- AlAuSeTe in I2_12_12_1, orthorhombic: SOGGA (remark: doubtful: the gap is so narrow that the bands may be inverted) m_e* 0.04 m0
- Sr2ZnO3 in Pnma, +2% biaxial strain in the (100) plane, other dimensions held: PBE0 calculated direct gap E_g,dir 4.779 eV
- Al3B3As4Sb2 in P3m1, +0.75% biaxial strain in the (0001) plane: r²SCAN+SOC atomic volume 20 Å³/atom
- ordered In0.25Al0.75Sb in Pmm2, orthorhombic, +1.6% strain along [100], no Poisson relaxation: DFT-PBEsol lowest Γ-point phonon frequency excluding acoustic modes (imaginary reported as negative) 44.84 cm^-1
- Zn2CdCaS4 in Amm2, orthorhombic: DFT-r2SCAN calculated E_g 2.2 eV
- GaNb2SnSb2 in P-4m2, tetragonal: mBEEF formation energy per atom -0.3 eV per atom
- Zn2HgCdTe4 in Cm, monoclinic: DFT-PBEsol Debye temperature (elastic) 176.1 K
- zinc-blende BP in F-43m, cubic, -3.6% [001] uniaxial strain: DFT-PBEsol total energy per atom referenced to zero strain 14.75 meV/atom, tension-positive uniaxial stress -11.15 GPa